Q: What does PBEsol give for antipolar orthorhombic (Pbca) ZrO2 with Si on 12.5% of the cation sites, with the dopants filling adjacent cation planes in turn, normal to the polar phase's a axis (Zr28Si4O64 supercell, zero stress) (remark: not checked against measurements)?
A: The energy difference from the polar Pca2_1 phase, E − E(Pca2_1) is 48.9 meV per formula unit.

Task: estimate the HSE06 (partly with r2SCAN force constants) + T-matrix result for interstitial F in diamond-cubic Ge (Fd-3m) (charge -1) (remark: not checked against measurements).
Answer: resonance frequency for phonon scattering 1.9 THz

Q: What does r2SCAN with HSE06 band edges + a hydrogenic model with r2SCAN's band mass give for an interstitial Na atom in 3C-silicon carbide (remark: a lower state may be missing)?
A: The (+1/0) defect level above the top of the valence band is 2.19 eV and the (+1/0) defect level below the bottom of the conduction band is 0.04 eV.

Q: What does PBE0-D3(BJ) give for gaseous Ga(NH2)3?
A: The Ga-N internuclear separation (center-ligand) is 1.814 Å, the q_IAO of the central Ga is 1.06 e and the atoms-in-molecules (AIM) charge of the central Ga atom is 1.69 e.